Simulation summary

compound  space group  method  remark  result
ordered Sn<sub>0.5</sub>Si<sub>1.5</sub>GeN<sub>4</sub>  Pm, #6  MACE-MPA-0+D3(BJ) (machine-learned potential)  -  average volume per atom 11.9 A^3/atom
TiWMoReS<sub>8</sub>  Pmm2, #25  GFN1-xTB (tight binding)  doubtful: it relaxed to a cell whose proportions differ from the given one's by over 8%  near-Fermi-level density of states (DOS, window half-width ≈ 0.4 eV) 0.282 states/eV per atom; arithmetic mean of the Voigt and Reuss shear moduli 23.47 GPa; Hill-averaged Young's modulus 61.45 GPa; largest normal-mode wavenumber at the simulation cell's Brillouin-zone center 429.4 1/cm